Simulation summary

compound	system	method	remark	total adsorption energy of the two co-adsorbed reactants (negative for exothermic adsorption) [eV]
a-Si3N4 with 4.3 NH2/nm² and 4.3 NH/nm²	etch step (*N)2(*NH)SiF + HF(g) + HF(g) → (*N)(*NH)SiF2 + *NH + HF(g) (HF breaking the Si-N back bond (to *N), with a second HF as the proton's relay), central Si with r(Si–F) = 1.61 Å and r(Si–N) = 1.70, 1.78, 1.82 Å before reaction, scissile bond 1.78 Å, A_cell = 1.16 nm²	r²SCAN+rVV10	not checked against measurements; a proton is already shared or passed in the adsorbed state; one patch of a glass that a learned potential made; one site of one small amorphous model; the surface is metastable, as it has a lower form	-1.82